According to r2SCAN + Boltzmann transport with a constant mean free path, filled skutterudite LaRu4Sb12 (DFT-r2SCAN optimised crystal structure) (remark: not checked against measurements) has a relative resistivity change in a transverse magnetic field (orbital effect, averaged over three axes, B times mean free path of 100 T nm) of 2.0 %, a relative resistivity change in a transverse magnetic field (orbital effect, averaged over three axes, B times mean free path of 1000 T nm) of 62 %, an orbital contribution to the longitudinal magnetoresistance at Bλ = 100 T nm, averaged over x, y and z of 1.3 % and an orbital contribution to the longitudinal magnetoresistance at Bλ = 1000 T nm, averaged over x, y and z of 28 %.
At the harmonic transition-state theory on r2SCAN+rVV10//rev-vdW-DF2 level, the surface step CNH* ⟶ NH* + C* on the silicon-terminated (112) facet of tetragonal WSi2 (remark: the same calculation in rev-vdW-DF2 missed its lab check on barriers; the surface itself rearranges; the barrier may be too low, as DFT didn't follow the whole path) shows a base-10 logarithm of the forward reaction rate constant in s⁻¹ at 200 °C of 3.8, a base-10 logarithm of the forward reaction rate constant in s⁻¹ at 300 °C of 5.5, a base-10 logarithm of the forward reaction rate constant in s⁻¹ at 400 °C of 6.7 and a log10 of the reverse rate coefficient in s⁻¹ per surface site at 300 °C, for unit coverages of the reacting species of 2.8.
At the HSE06 level, a complex of a nitrogen substitutional on oxygen and a vacancy on the oxygen sublattice in wurtzite ZnO (charge 0, spin 1/2, about Cs symmetry, nucleus: O with 4 Zn at 1.94 to 1.99 Å, 1.94 Å from the atom with the most spin, mean of 2 alike, the lower in isotropic coupling's size of 2 such) (remark: this charge is never the stable one) shows a p-projected spin magnetization within the atom's PAW sphere of 0.016 electrons.
According to r2SCAN on r2SCAN+rVV10 geometries, a Mo atom (bonded to 6 F) of intact adsorbed MoF6 on bare Mo(110) (coverage 0.89 per nm²) (remark: at best metastable, as a reacted form is lower) has a ground-state partial charge on Mo from Bader analysis of 2.47 e, a net Bader charge of the core-ionized molybdenum atom, core-hole charge included of 2.20 e, a Mo local magnetic moment (spin part, ground state) of 1.57 μ_B, a site-resolved Mo spin moment after core-hole creation of 2.40 μ_B and an adsorbate Bader electron gain in the core-hole state (overstates charge transfer) of 1.12.